1. orthorhombic Co2Mn2N in Cmmm: LDA net magnetic moment μ 1.3 μB/atom
2. Fe5Ni in Cmmm, +0.75% biaxial strain in the (001) plane: PBE net magnetic moment μ 2.3 μB/atom
3. tetragonal ordered Sr0.5Ba0.5RuO3 in P4/mmm, -0.5% equibiaxial strain in (001): PBEsol net magnetic moment μ 0.3 μB/atom
4. FePtB in Cm: PBEsol net magnetic moment μ 0.8 μB/atom